DFT results

At the r2SCAN+rVV10 level, an Ta(110) substrate with a pseudomorphic Al coating (θ = 1 ML) shows a Φ of 4.37 eV, a min. distance, first deposited layer to substrate tantalum atoms of 2.79 Å, a q_Bader per atom (first layer) of -0.03 e and an absolute value of the Hirshfeld-projected spin moment per atom, top layer of 0.00 μ_B.
According to r2SCAN+rVV10, pseudomorphic Au on Ti(0001) (1 monolayer) (remark: the slab's magnetism may be an artefact) has a Φ of 4.05 eV, a min. distance, first deposited layer to substrate titanium atoms of 2.75 Å, an absolute value of the Hirshfeld-projected spin moment per atom, top layer of 0.00 μ_B and a d-band centre of the outermost atomic layer, referenced to the Fermi energy of -4.51 eV.
At the r2SCAN meta-GGA level, a suspended (111)-oriented film, 1.23 nm in thickness, of cobalt disilicide in Fm-3m, #225 (12 atomic layers thick, terminated on each side by Si 0.77 Å above the next Co plane before relaxation, ordered top-side O adsorption at 8.2×10¹⁴ atoms/cm²) (remark: this method missed its lab check on elements' work functions) shows a work function Φ averaged over both faces of 6.16 eV.
According to rev-vdW-DF2, Si-terminated TiSi(210) (unit cell with b < c < a) with an adsorbed layer of CH3 (surface cell area 0.97 nm²) has a φ (coverage 6.2 nm⁻²) of 3.99 eV, an average Bader charge per adsorbate at a coverage of 6.2 nm⁻² of -0.62 e, a φ (coverage 7.2 nm⁻²) of 3.81 eV, an average Bader charge per adsorbate at a coverage of 7.2 nm⁻² of -0.61 e, a φ (coverage 8.2 nm⁻²) of 3.59 eV and an average Bader charge per adsorbate at a coverage of 8.2 nm⁻² of -0.60 e.
According to rev-vdW-DF2, an adlayer of Cp on Si-terminated NbSi2(10-12) (2.05 nm² cell) has a φ (coverage 3.9 nm⁻²) of 3.90 eV, an average Bader charge per adsorbate at a coverage of 3.9 nm⁻² of -0.66 e, a φ (coverage 4.4 nm⁻²) of 4.05 eV, an average Bader charge per adsorbate at a coverage of 4.4 nm⁻² of -0.69 e, a φ (coverage 5.9 nm⁻²) of 3.92 eV and an average Bader charge per adsorbate at a coverage of 5.9 nm⁻² of -0.65 e.
At the rev-vdW-DF2 level, an adlayer of CN on Mo(321) (1.11 nm² cell) (remark: the surface itself rearranges; a forced packing, past saturation) shows a φ (coverage 11.7 nm⁻²) of 7.00 eV, an average Bader charge per adsorbate at a coverage of 11.7 nm⁻² of -1.01 e, a φ (coverage 12.6 nm⁻²) of 7.67 eV and an average Bader charge per adsorbate at a coverage of 12.6 nm⁻² of -0.95 e.
At the PBEsol on rescaled r2SCAN geometries level, a suspended (110)-oriented film, 1.05 nm in thickness, of ruthenium aluminide in Pm-3m, #221 (5 atomic planes, ordered array of 7.9 Cl adatoms per nm² on the upper surface) (remark: this method missed its lab check on elements' work functions) shows a work function Φ averaged over both faces of 4.73 eV.
According to rev-vdW-DF2, an adlayer of CH on Al/Ir-terminated IrAl(110) (1.02 nm² cell) (remark: the surface itself rearranges) has a φ (coverage 7.8 nm⁻²) of 4.24 eV, an average Bader charge per adsorbate at a coverage of 7.8 nm⁻² of -0.95 e, a φ (coverage 9.8 nm⁻²) of 4.14 eV, an average Bader charge per adsorbate at a coverage of 9.8 nm⁻² of -0.91 e, a φ (coverage 10.8 nm⁻²) of 4.20 eV and an average Bader charge per adsorbate at a coverage of 10.8 nm⁻² of -0.93 e.
According to RPBE on rescaled PBEsol geometries, a suspended (111)-oriented film, 0.2 nm in thickness, of cobalt in Fm-3m, #225 (thickness of 1 atomic plane) (remark: this method missed its lab check on elements' work functions) has a work function Φ of 4.80 eV.
At the rev-vdW-DF2 level, an adlayer of NO on Ru/Si-terminated CsCl-type RuSi(110) (0.97 nm² cell) shows a φ (coverage 8.2 nm⁻²) of 5.32 eV, an average Bader charge per adsorbate at a coverage of 8.2 nm⁻² of -0.81 e, a φ (coverage 9.3 nm⁻²) of 5.29 eV, an average Bader charge per adsorbate at a coverage of 9.3 nm⁻² of -0.74 e, a φ (coverage 10.3 nm⁻²) of 5.76 eV and an average Bader charge per adsorbate at a coverage of 10.3 nm⁻² of -0.66 e.
According to rev-vdW-DF2, an adlayer of Me-amd on Ru(0001) (1.02 nm² cell, Me-amd: N,N'-dimethylacetamidinate) has a φ (coverage 1.0 nm⁻²) of 3.77 eV, an average Bader charge per adsorbate at a coverage of 1.0 nm⁻² of -0.35 e, a φ (coverage 2.0 nm⁻²) of 2.92 eV, an average Bader charge per adsorbate at a coverage of 2.0 nm⁻² of -0.43 e, a φ (coverage 2.9 nm⁻²) of 2.58 eV and an average Bader charge per adsorbate at a coverage of 2.9 nm⁻² of -0.48 e.
At the rev-vdW-DF2 level, an adlayer of atomic Si on Si-terminated PtSi(011) (axes b < a < c) (surface cell area 1.58 nm²) (remark: the surface itself rearranges; lies above a mixture of thinner and denser layers in rev-vdW-DF2) shows a φ (coverage 7.6 nm⁻²) of 4.64 eV and an average Bader charge per adsorbate at a coverage of 7.6 nm⁻² of 0.25 e.
According to RPBE on rescaled r2SCAN geometries, a suspended (111)-oriented film, 1.27 nm in thickness, of cobalt monosilicide in P2_13, #198 (Co-terminated upper face with the next Si layer 0.71 Å below the cut, dissimilar lower face, 20 atomic layers) (remark: this method missed its lab check on elements' work functions) has a work function Φ averaged over both faces of 4.70 eV.
At the r2SCAN+rVV10 level, an V(110) substrate with a pseudomorphic Os coating (2 ML) (remark: the slab's magnetism may be an artefact) shows a Φ of 5.48 eV, a min. distance, first deposited layer to substrate vanadium atoms of 2.57 Å, a q_Bader per atom (first layer) of -0.38 e, an absolute value of the Hirshfeld-projected spin moment per atom, top layer of 0.00 μ_B and a d-band centre of the outermost atomic layer, referenced to the Fermi energy of -1.88 eV.
At the rev-vdW-DF2 level, one Mo atom on free-standing pristine monolayer 1H-NbS2 (where it lands, in a periodic sheet of 48 atoms) shows a work function on the side with the atom of 5.57 eV.
According to rev-vdW-DF2, one vanadium atom on an unsupported 1H-NbS2 monolayer with a pair of sulfur vacancies stacked directly above one another in the two faces (landing site, 46 atoms in the sheet supercell) has a work function on the side with the atom of 5.68 eV.
At the rev-vdW-DF2 level, an adlayer of ScCp on Sc/Si-terminated ScSi(010) (axes c < a < b) (surface cell area 1.16 nm²) (remark: at best metastable in rev-vdW-DF2) shows a φ (coverage 5.2 nm⁻²) of 2.85 eV and an average Bader charge per adsorbate at a coverage of 5.2 nm⁻² of -0.01 e.
According to PBEsol on rescaled r2SCAN geometries, a freestanding [010]-oriented nanowire, 0.81 nm in diameter, of titanium disilicide in Fddd, #70 (axes chosen so that a < b < c, 30-atom Ti10Si20 repeat unit) (remark: this method missed its lab check on elements' work functions; partly reconstructed from the ideal cut) has a work function Φ of 3.89 eV.
At the r2SCAN on rescaled PBEsol geometries level, a suspended (111)-oriented film, 0.23 nm in thickness, of platinum in Fm-3m, #225 (thickness of 1 atomic plane) (remark: this method missed its lab check on elements' work functions) shows a work function Φ of 6.79 eV.
According to rev-vdW-DF2, H adlayer on the mixed Al/Co-terminated CoAl(110) surface (surface cell area 0.91 nm²) has a φ (coverage 1.1 nm⁻²) of 4.99 eV, an average Bader charge per adsorbate at a coverage of 1.1 nm⁻² of -0.42 e, a φ (coverage 4.4 nm⁻²) of 4.97 eV, an average Bader charge per adsorbate at a coverage of 4.4 nm⁻² of -0.42 e, a φ (coverage 6.6 nm⁻²) of 4.85 eV and an average Bader charge per adsorbate at a coverage of 6.6 nm⁻² of -0.41 e.
According to r2SCAN+rVV10, pseudomorphic Zn on monolayer WS2 (3 monolayers) has a Φ of 4.46 eV, a min. distance, first deposited layer to substrate sulfur atoms of 2.49 Å, a q_Bader per atom (first layer) of 0.15 e and an absolute value of the Hirshfeld-projected spin moment per atom, top layer of 0.00 μ_B.
According to PBEsol on rescaled r2SCAN geometries, a suspended (111)-oriented film, 1.86 nm in thickness, of copper in Fm-3m, #225 (9 atomic planes, ordered array of 9 N adatoms per nm² on the upper surface) (remark: this method missed its lab check on elements' work functions) has a work function Φ averaged over both faces of 5.74 eV.
At the r2SCAN+rVV10 level, Ni adatom on a free-standing 1T-TiS2 monolayer containing a single top-layer S vacancy (at its adsorption site for approach from above, sheet supercell of 47 atoms) shows a work function on the side with the atom of 5.53 eV.
At the rev-vdW-DF2 level, an adlayer of SiH on Ni(111) (0.85 nm² cell) (remark: at best metastable in rev-vdW-DF2; lies above a mixture of thinner and denser layers in rev-vdW-DF2) shows a φ (coverage 16.5 nm⁻²) of 4.46 eV and an average Bader charge per adsorbate at a coverage of 16.5 nm⁻² of 0.20 e.
According to PBEsol on rescaled r2SCAN geometries, a free-standing 1.22 nm diameter [111] nanowire of Ir in Fm-3m (55 atoms per repeat) (remark: this method missed its lab check on elements' work functions) has a work function Φ of 5.05 eV.
According to r2SCAN+rVV10, pseudomorphic Ti on bare TiN(100) (2 monolayers) has a Φ of 4.07 eV, a min. distance, first deposited layer to substrate nitrogen atoms of 2.05 Å, an absolute value of the Hirshfeld-projected spin moment per atom, top layer of 0.69 μ_B and a d-band centre of the outermost atomic layer, referenced to the Fermi energy of 1.11 eV.
At the r2SCAN+rVV10 level, an Pd(111) substrate with a pseudomorphic Pt coating (θ = 1 ML) (remark: the slab's magnetism may be an artefact) shows a Φ of 5.80 eV, a min. distance, first deposited layer to substrate palladium atoms of 2.78 Å, a q_Bader per atom (first layer) of -0.10 e, an absolute value of the Hirshfeld-projected spin moment per atom, top layer of 0.33 μ_B and a d-band centre of the outermost atomic layer, referenced to the Fermi energy of -2.30 eV.
According to RPBE on rescaled r2SCAN geometries, a suspended (10-10)-oriented film, 1.12 nm in thickness, of molybdenum phosphide in P-6m2, #187 (8-atomic-layer slab, asymmetric termination, ordered H adsorption on the P-terminated top side at a coverage of 9.7 × 10¹⁴ atoms/cm²) (remark: this method missed its lab check on elements' work functions) has a work function Φ averaged over both faces of 4.04 eV.
At the rev-vdW-DF2 level, C/Mo5Si3(110) adlayer system with atomic C on the Si termination (surface cell area 1.01 nm²) shows a φ (coverage 1.0 nm⁻²) of 5.02 eV and an average Bader charge per adsorbate at a coverage of 1.0 nm⁻² of -1.40 e.
At the rev-vdW-DF2 level, surface-bound SiH3 on the mixed Si/Ti-terminated (0001) plane of Ti5Si3 (surface cell area 1.44 nm²) shows a φ (coverage 4.2 nm⁻²) of 4.58 eV, an average Bader charge per adsorbate at a coverage of 4.2 nm⁻² of -0.57 e, a φ (coverage 5.6 nm⁻²) of 4.46 eV and an average Bader charge per adsorbate at a coverage of 5.6 nm⁻² of -0.51 e.
According to r2SCAN+rVV10, an Ir(100) substrate with a pseudomorphic Cu coating (θ = 1 ML) has a Φ of 4.36 eV, a min. distance, first deposited layer to substrate iridium atoms of 2.58 Å, a q_Bader per atom (first layer) of 0.16 e, an absolute value of the Hirshfeld-projected spin moment per atom, top layer of 0.00 μ_B and a d-band centre of the outermost atomic layer, referenced to the Fermi energy of -2.32 eV.
At the RPBE on rescaled r2SCAN geometries level, a suspended (111)-oriented film, 1.24 nm in thickness, of nickel disilicide in Fm-3m, #225 (atomic layers: 12, termination: Si on Ni (both surfaces), as-cut outer layer spacing: 0.78 Å) (remark: this method missed its lab check on elements' work functions) shows a work function Φ of 4.50 eV.